Calculated properties

According to r2SCAN+rVV10, Br18CsErTa6 [P-31c] has an occupied Br 4p band centre relative to the VBM of -3.98 eV.
At the DFT (r2SCAN) level, Cu2Ge2La3Ni2Si2 [Immm] shows a copper 3d occupation number per atom of 9.7, a barycentre of the filled part of the Cu 3d band referenced to the Fermi energy of -3.41 eV, a germanium 4s occupation number per atom of 1.4, a barycentre of the filled part of the Ge 4s band referenced to the Fermi energy of -8.41 eV, a germanium 4p occupation number per atom of 3.1 and a barycentre of the filled part of the Ge 4p band referenced to the Fermi energy of -2.33 eV.
According to r2SCAN+SOC, La4SSe7 [P1] has a spin-splitting energy ΔE (VB) of 0.00 meV, a coefficient α of the SOC-induced valence-band spin splitting of 0.06 eV Å and a conduction-band spin splitting of 0.00 meV.
At the DFT (r2SCAN) level, Ag5Al5Y2 [Pmmm] shows an interband part of Im ε(ω) at a photon energy of 3 eV of 17 and an interband part of Im ε(ω) at a photon energy of 5 eV of 6.3.
According to r2SCAN+rVV10, Ag2BaBi2Sr [P-3m1] has a bismuth 6p occupation number per atom of 4.6 and a barycentre of the filled part of the Bi 6p band referenced to the Fermi energy of -2.41 eV.
According to DFT (r2SCAN), Ce6Mg23P [Fm-3m] has a C11 of 64.3 GPa, a C12 of 27.8 GPa and a C44 of 31.7 GPa.
At the DFT (r2SCAN) level, Pd3Si4Y2Zn [P-4m2] shows a minimum palladium–silicon bond distance d_min of 2.40 Å, a minimum zinc–silicon bond distance d_min of 2.49 Å and a minimum yttrium–silicon bond distance d_min of 3.11 Å.
At the DFT (r2SCAN) level, TaPt9In2 [P4/mmm] shows a real part of the dielectric constant at a wavelength of 633 nm of 11 and an imaginary part of the dielectric function at 633 nm of 39.